Calculated properties

ωB97X-D3(BJ) predicts that gaseous Ti(SH)⁻ (triplet, anion of: (sulfanyl)titanium) has a Ti-S distance of 2.449 Å.